We ran DFT-r2SCAN on Sc at the Σ5 (210)[001] symmetric tilt grain boundary in fcc Ir (substituting for Ir 1.8 Å from the boundary plane, one solute atom per 0.83 nm²) (remark: this method missed its lab check) and found that its dopant or impurity segregation energy, bulk Ir substitutional site as zero (negative if trapped) is -0.53 eV.